low-density amorphous structure of InGaZnO₄ at 4.75 grams per cubic centimetre, O atom (bonded to 2 In and 1 Zn at 1.94 to 2.07 Å), undefected host, quenched structure no. 5 by LAK on r²SCAN geometries (remark: such values missed their lab check; a learned potential made the glass; the sign means little, as η is near 1) → C_Q(¹⁷O) -5.17 MHz